Simulation summary

Compound & Space group & Case & Method & Remark & Result \\
\hline
MoIr$_{2}$Co (100) surface & No. 139 & t$_{film}$ = 5.7 Å & vdW-DF-cx & - & mean density of states in a window of roughly ±0.2 eV centred on E$_{F}$ 1.662 states/eV per atom; spin polarisation of the electronic states near the Fermi level -20.57 %; maximum local spin moment 1.508 μ_B \\
cesium hexachloroplumbate(IV) & No. 147 & - & evGW0@r2SCAN & - & computed max. energy gap near E$_{F}$ 3.871 eV; computed energy of the lowest unoccupied state relative to the highest occupied state 3.526 eV \\
barium calcium tungstate (010) surface & No. 12 & t$_{film}$ = 5.9 Å & SG4 & doubtful: it includes the strain energy of another functional's geometry & specific surface energy 0.87 J m⁻² \\
Pd7Cu4In & P-1 & (001) surface, 13.2 Å film & DFT-HSE06 & - & computed band gap 0.00 eV \\
V$_{8}$Ga$_{2}$C$_{3}$N$_{3}$ & No. 164 & - & LAK & - & mean density of states in a window of roughly ±0.4 eV centred on E$_{F}$ 0.602 states/eV per atom \\
KNCO & R3m & - & HISS & - & computed band gap 6.49 eV \\
Mg6IrBi2 & P31m & Ag substituting for Ir, 1 in 6 & DFT-r2SCAN & - & mean density of states in a window of roughly ±0.4 eV centred on E$_{F}$ 0.321 states/eV per atom \\
ScPtAgIn & - & (110) film, about 12 Å thick & DFT-HSE06 & doubtful & mean density of states in a window of roughly ±0.2 eV centred on E$_{F}$ 0.354 states/eV per atom \\
scandium monotelluride & No. 194 & Se on the Te site (Se$_{\mathrm{Te}}$) (site 2 of 2), site fraction 1/16 & r2SCAN+D3(BJ) & - & substitution energy E$_{sub}$ -0.69 eV \\
Sn2Pt3S2Se8 & P3m1 & neutral Sn-on-Se antisite (site 1 of 8), 45-atom cell & MS1 & - & mean density of states in a window of roughly ±0.4 eV centred on E$_{F}$ 0.172 states/eV per atom \\
Sc2PTe2 & - & sheet & DFT-PBEsol & - & work function φ 5.30 eV \\
Sc$_{2}$Ni$_{2}$Si & No. 15 & - & MACE-MPA-0 (machine-learned potential) & without LO-TO splitting & highest Γ-point phonon frequency 328 cm^-1 \\